Simulation summary

Task: estimate the r²SCAN+rVV10 result for rhombohedral HfNbCN(11-20) (space group R3m, No. 160) (7.9 Å thick film) (remark: doubtful: it includes the strain energy of another functional's geometry).
Answer: surface energy σ 3.48 J m-2

Task: estimate the SevenNet-l3i5 (machine-learned potential) result for tetragonal ordered Cs0.5Na0.5Au(110) (space group P4/mmm, No. 123) (11.1 Å thick film).
Answer: surface energy σ 0.12 J m-2

Q: What does r²SCAN+D3(BJ)-ATM give for the (010) surface of InScN2 (space group Cm) (5.3 Å film) (remark: doubtful: it includes the strain energy of another functional's geometry)?
A: The surface energy σ is 1.79 J m-2.

Q: What does rSCAN give for trigonal SnGe2SeTe2(11-20) (space group P3m1, No. 156) (8.3 Å thick film) (remark: doubtful: it includes the strain energy of another functional's geometry)?
A: The surface energy σ is 0.20 J m-2.

Task: estimate the PET-OMAD-S (machine-learned potential) result for trigonal TaNbC(11-20) (space group P3m1, No. 156) (7.8 Å thick film).
Answer: surface energy σ 3.33 J m-2

Q: What does PBEsol give for orthorhombic WMn(010) (space group Cmmm, No. 65) (8.6 Å thick film)?
A: The surface energy σ is 3.16 J m-2.

Task: estimate the PBE result for orthorhombic ordered Ge0.25Si0.75O2(010) (space group Immm, No. 71) (9.1 Å thick film).
Answer: surface energy σ 1.10 J m-2

Q: What does SevenNet-l3i5 (machine-learned potential) give for hexagonal ordered Mg0.5Zn0.5Se(10-10) (space group P6_3mc, No. 186) (3.5 Å thick film)?
A: The surface energy σ is 0.31 J m-2.

Task: estimate the rigid-ion Morse (force field) result for the (010) surface of MgZnO2 (space group Cmmm) (11.8 Å film).
Answer: surface energy σ 2.92 J m-2

Task: estimate the PBEsol result for monoclinic ScCu2AlO4(010) (space group C2/m, No. 12) (7.6 Å thick film).
Answer: surface energy σ 1.07 J m-2

Q: What does PBE give for the (11-20) surface of In4NP3 (space group R3m) (4.1 Å film)?
A: The surface energy σ is 0.38 J m-2.

Task: estimate the PET-OMAD-S (machine-learned potential) result for hexagonal ordered Ta0.5Nb0.5C(11-20) (space group P-6m2, No. 187) (9.1 Å thick film).
Answer: surface energy σ 2.53 J m-2

Task: estimate the PET-OMat-S (machine-learned potential) result for monoclinic TiTaAl4(100) (space group P2/m, No. 10) (18.1 Å thick film).
Answer: surface energy σ 1.65 J m-2

Task: estimate the PBE result for tetragonal NaMnP(100) (space group P4/nmm, No. 129) (9.4 Å thick film).
Answer: surface energy σ 0.94 J m-2

Q: What does PBE give for orthorhombic Co2PdNi(110) (space group Pmmm, No. 47) (8.3 Å thick film) (remark: doubtful: it includes the strain energy of another functional's geometry)?
A: The surface energy σ is 1.87 J m-2.

Q: What does PBEsol give for the (100) surface of Sb2POCl (space group P4/nmm) (3.9 Å film)?
A: The surface energy σ is 0.22 J m-2.